Cd3HgSeSTe2 (P3m1), 1 + 1 superlattice / LDA (remark: doubtful) / shear modulus (Hill average) 12.75 GPa / Young's modulus (Hill average) 35.30 GPa / elastic constant C11 66.83 GPa / elastic constant C12 47.08 GPa / elastic constant C13 36.05 GPa / elastic constant C33 84.28 GPa
HfTiTaNbN₄ (P2/m, monoclinic), 1:1 superlattice / SevenNet-0 (machine-learned potential) / shear modulus (Hill average) 84.05 GPa / Young's modulus (Hill average) 229.2 GPa / highest zone-centre vibration of the computed cell 518.5 cm⁻¹ / Poisson's ratio (Hill average) 0.363 / longitudinal speed of sound in a polycrystal 6.040 km/s / transverse speed of sound in a polycrystal 2.800 km/s